Simulation summary

At the DFT (PBEsol) level, Hf2RhNiCu2Al2 in P-4m2, No. 115 shows a B0 of 167 GPa.